First-principles data

| formula | symmetry | method | result |
|---|---|---|---|
| trigonal BaCaAu$_2$Ga$_2$ intermetallic | P-3m1, trigonal | DFT (r2SCAN) | first-neighbor distance r(Au–Ga) 2.66 Å; first-neighbor distance r(Ca–Au) 3.11 Å; first-neighbor distance r(Ba–Ga) 3.60 Å |
| orthorhombic rubidium potassium lead chloride (RbKPb$_2$Cl$_6$) | Amm2, orthorhombic | r²SCAN+rVV10 | first-neighbor distance r(Pb–Cl) 2.84 Å; first-neighbor distance r(K–Cl) 3.25 Å; first-neighbor distance r(Rb–Cl) 3.36 Å |
| Ti2FeNi | P4/mmm | DFT (r2SCAN) | first-neighbor distance r(Ti–Fe) 2.57 Å; first-neighbor distance r(Ti–Ni) 2.60 Å |
| TiVIrAl | F-43m | DFT (r2SCAN) | first-neighbor distance r(Ti–Ir) 2.66 Å; first-neighbor distance r(Ti–V) 2.66 Å; first-neighbor distance r(V–Al) 2.66 Å |
| orthorhombic bismuth tantalum oxide (Bi$_3$TaO$_7$) | C222$_1$, orthorhombic | DFT (r2SCAN) | first-neighbor distance r(Ta–O) 1.92 Å; first-neighbor distance r(Bi–O) 2.22 Å |
| monoclinic chromium(IV) oxide (CrO$_2$) | C2/m, monoclinic | r²SCAN+U | first-neighbor distance r(Cr–O) 1.86 Å |
| C18H2BrClF10 | P-1 | r²SCAN+rVV10 | first-neighbor distance r(C–H) 1.08 Å; first-neighbor distance r(C–F) 1.33 Å; closest C–C contact distance 1.38 Å; first-neighbor distance r(C–Cl) 1.72 Å; first-neighbor distance r(C–Br) 1.89 Å |
| orthorhombic barium cobalt fluoride (BaCoF$_5$) | P2$_1$2$_1$2$_1$, orthorhombic | r²SCAN+U | first-neighbor distance r(Co–F) 1.84 Å; first-neighbor distance r(Ba–F) 2.64 Å |
| monoclinic WNiPd$_4$ intermetallic | C2/c, monoclinic | DFT (r2SCAN) | closest Pd–Pd contact distance 2.64 Å; first-neighbor distance r(W–Pd) 2.67 Å; first-neighbor distance r(Ni–Pd) 2.68 Å |
| trigonal radium nickel osmium oxide (RaNiOsO$_6$) | P312, trigonal | r²SCAN+U | first-neighbor distance r(Os–O) 1.85 Å; first-neighbor distance r(Ni–O) 2.03 Å; first-neighbor distance r(Ra–O) 2.75 Å |
| triclinic RuBaO$_4$F | P-1, triclinic | DFT (r2SCAN) | first-neighbor distance r(Ru–O) 1.71 Å; first-neighbor distance r(Ba–F) 2.53 Å |
| tetragonal YRhAu$_2$ intermetallic | I-4m2, tetragonal | DFT (r2SCAN) | first-neighbor distance r(Rh–Au) 2.95 Å; first-neighbor distance r(Y–Au) 2.95 Å; first-neighbor distance r(Y–Rh) 2.95 Å |
| monoclinic Ba$_2$SrIn$_2$ intermetallic | C2/m, monoclinic | DFT (r2SCAN) | closest In–In contact distance 2.88 Å; first-neighbor distance r(Sr–In) 3.48 Å; first-neighbor distance r(Ba–In) 3.49 Å |
| rhombohedral scandium hafnium phosphide (ScHfP$_2$) | R-3m, rhombohedral | DFT (r2SCAN) | first-neighbor distance r(Hf–P) 2.62 Å; first-neighbor distance r(Sc–P) 2.64 Å |
| tetragonal VPd$_{12}$Ag$_3$ intermetallic | P4/mmm, tetragonal | DFT (r2SCAN) | closest Pd–Pd contact distance 2.70 Å; first-neighbor distance r(V–Pd) 2.70 Å; first-neighbor distance r(Pd–Ag) 2.78 Å |
| rhombohedral RbFeC$_2$O$_6$ | R-3, rhombohedral | r²SCAN+U | first-neighbor distance r(C–O) 1.28 Å; first-neighbor distance r(Fe–O) 2.02 Å; first-neighbor distance r(Rb–O) 2.86 Å |
| cubic Rh$_7$Ga intermetallic | Fm-3m, cubic | DFT (r2SCAN) | first-neighbor distance r(Rh–Ga) 2.69 Å; closest Rh–Rh contact distance 2.69 Å |
| monoclinic Ti$_2$TeSe$_6$ | C2/m, monoclinic | r²SCAN+rVV10 | first-neighbor distance r(Ti–Se) 2.52 Å; first-neighbor distance r(Te–Se) 2.75 Å |
| KMnScTe3 | Cmcm | r²SCAN+rVV10 | first-neighbor distance r(Mn–Te) 2.66 Å; first-neighbor distance r(Sc–Te) 2.96 Å; first-neighbor distance r(K–Te) 3.52 Å |
| rhombohedral hafnium tin boride (Hf$_2$SnB) | R-3m, rhombohedral | DFT (r2SCAN) | first-neighbor distance r(Hf–B) 2.35 Å; first-neighbor distance r(Hf–Sn) 3.12 Å |
| orthorhombic SnCdSbAs | I2$_1$2$_1$2$_1$, orthorhombic | r²SCAN+rVV10 | first-neighbor distance r(Sn–As) 2.65 Å; first-neighbor distance r(Cd–As) 2.67 Å; first-neighbor distance r(Cd–Sb) 2.79 Å |
| HoZnPO | R-3m | DFT (r2SCAN) | first-neighbor distance r(Ho–O) 2.23 Å; first-neighbor distance r(Zn–P) 2.35 Å |
| K4Cu3(HAsO4)2(AsO4)2 | P21/c | DFT (r2SCAN) | first-neighbor distance r(H–O) 1.04 Å; first-neighbor distance r(As–O) 1.65 Å; first-neighbor distance r(Cu–O) 1.87 Å; first-neighbor distance r(K–O) 2.64 Å |
| orthorhombic ScMgPt intermetallic | Pnma, orthorhombic | DFT (r2SCAN) | first-neighbor distance r(Mg–Pt) 2.68 Å; first-neighbor distance r(Sc–Pt) 2.77 Å |